Computed values

Cu (Fm-3m), coherent twin boundary on (111), under 2% tensile biaxial strain in the plane; RPBE on r²SCAN geometries (remark: not checked against measurements); planar fault energy 22.0 mJ/m²